Calculated properties

crystal	symmetry	system	method	remark	result
MgGeO3 ilmenite	-	temperature: 300, mass of: Mg, mass: 65.4	Boltzmann equation in the hybrid HSE06, with Mg's mass set to 65.4	-	mean lattice thermal conductivity at 300 K by the Boltzmann equation in HSE06, with one element's mass changed 14.23 W/(m K); lattice thermal conductivity in its best direction at 300 K by the Boltzmann equation in HSE06, with one element's mass changed 15.00 W/(m K); lattice thermal conductivity in its worst direction at 300 K by the Boltzmann equation in HSE06, with one element's mass changed 12.69 W/(m K); ratio of the best direction's lattice thermal conductivity to the worst's at 300 K by the Boltzmann equation in HSE06, with one element's mass changed 1.18; mean lattice thermal conductivity with one isotope of each element at 300 K by the Boltzmann equation in HSE06, with one element's mass changed 14.66 W/(m K); mean width of the phonons, as a share of their frequency, at 300 K by the Boltzmann equation in HSE06, with one element's mass changed 1.39 %
Sn(SO4)2	C2/c	-	r²SCAN+rVV10	-	binding energy of chains 134 meV/Å
rhombohedral ZnMnTi2O6	No. 146	-	r²SCAN	-	volume 10.5 Å³/atom
Zn3In2Te6	C2	-	r²SCAN+rVV10	-	shear modulus 20 GPa; Young's modulus 51 GPa
cubic PtZnGe	No. 216	-	r²SCAN	-	least Grüneisen parameter of a zone-centre line above 50 cm⁻¹ 2.18; highest zone-centre line's Grüneisen parameter 2.55; highest zone-centre line's slope with pressure 3.25 cm⁻¹ per GPa; highest vibration at Γ, without the longitudinal shift 170 cm⁻¹; highest Raman-active line's slope with pressure 3.25 cm⁻¹ per GPa; bulk modulus under hydrostatic pressure 133 GPa
tetragonal SnMoO4	No. 109	-	HSE06, on the structure from HSEsol	-	electronic permittivity in HSE06 6.51
monoclinic Sm2Fe5Co12C	No. 12	-	r²SCAN	-	density 8.46 g/cm³; energy above competing phases 126 meV/atom; states at Fermi level 0.77 per eV per atom
monoclinic Nd2Er3Te6	No. 12	-	r²SCAN	-	coherence length without defects in r2SCAN 2984 nm; London penetration depth without defects in r2SCAN 62 nm; product of λ and the phonons' mean square energy in r2SCAN 50 meV²; logarithmic mean energy of the phonons that couple in r2SCAN 9.5 meV
cubic antiperovskite Sr3BiN	-	-	r²SCAN+rVV10	-	volume 28.1 Å³/atom
monoclinic Sr3Ge2O7	No. 14	element: O	the Bethe-Salpeter equation for an X-ray absorption spectrum (on r²SCAN's bands)	at one of O's 7 sites	cross-section at the first peak of the O K edge by the Bethe-Salpeter equation 1.61 Mb
rhombohedral LuBi3O6	No. 148	-	r²SCAN	-	highest vibration at Γ, without the longitudinal shift 656 cm⁻¹; scattering efficiency of the strongest Raman line between 120 and 400 cm⁻¹ 604.2 10⁻⁹ per cm and steradian; share of the strongest Raman line between 120 and 400 cm⁻¹ in the spectrum's area 13 %; scattering efficiency of all the Raman lines between 120 and 400 cm⁻¹, longitudinal ones aside 2356.8 10⁻⁹ per cm and steradian
orthorhombic Li2Ga2GeS6	No. 43	-	at 0 K, r²SCAN	-	largest clamped Pockels coefficient r 2.35 pm/V; largest clamped n³r over the permittivity along the field 2.49 pm/V; clamped n³r in the best direction 23.2 pm/V
KCuZnTe2	I-4m2	-	HSE	-	calculated band gap 1.80 eV
orthorhombic GaAlI4	No. 52	-	HSE	-	calculated band gap 4.08 eV
orthorhombic ZrSnSe4(015)	No. 44	-	r²SCAN	-	surface energy 0.13 J/m2
cubic In7AlP8	No. 216	temperature: 300, grain: 1	Boltzmann equation in r²SCAN+rVV10	-	mean lattice thermal conductivity at 300 K by the Boltzmann equation in r2SCAN 35.75 W/(m K); lattice thermal conductivity in its worst direction at 300 K by the Boltzmann equation in r2SCAN 35.75 W/(m K); ratio of the best direction's lattice thermal conductivity to the worst's at 300 K by the Boltzmann equation in r2SCAN 1.00; mean width of the phonons, as a share of their frequency, at 300 K by the Boltzmann equation in r2SCAN 0.41 %; mean lattice thermal conductivity in grains of 1 nm at 300 K by the Boltzmann equation in r2SCAN 0.446 W/(m K)
monoclinic KSnO2	No. 14	-	r²SCAN+rVV10, averaged at 300 K	-	mean hole mass 3.14 mₑ
CsCuScS3	Cmcm	-	r²SCAN+rVV10	-	volume 23.8 Å³/atom
trigonal NaMn3S6	No. 164	-	r²SCAN	-	density 3.38 g/cm³; energy above competing phases 46 meV/atom; cohesive energy 3.73 eV/atom; states at Fermi level 0.31 per eV per atom
monoclinic Ba3LaO4	No. 12	-	r²SCAN	-	phonon-limited resistivity at 300 K along the best direction 30.73 μΩ cm
MgZrO3	R3c	-	HSE	-	calculated band gap 6.47 eV
cubic Li4CdIn3	No. 229	-	r²SCAN+rVV10	-	shear modulus 23 GPa; Young's modulus 58 GPa
BiFeO4	I41md	-	r²SCAN+U with the gap of HSE06, with independent particles	-	film's extinction coefficient k at 365 nm 0.60; film's refractive index n at 365 nm 2.77
rhombohedral LaGaTe2	No. 166	temperature: 900, bands: hse06, carriers: electrons, doping: 19	AMSET without the carriers' screening of phonons (r²SCAN's bands fitted to HSE06's, with spin-orbit coupling)	-	Seebeck coefficient with 10¹⁹ electrons per cm³ at 900 K by AMSET -469 μV/K; peak power factor with electrons at 900 K by AMSET 14.9 μW/(cm K²); peak power factor with electrons at 900 K by AMSET along the best axis 19.5 μW/(cm K²); ratio of the best axis's peak power factor with electrons at 900 K by AMSET to the worst axis's at that doping 3.5; peak figure of merit with electrons at 900 K for an assumed lattice 0.82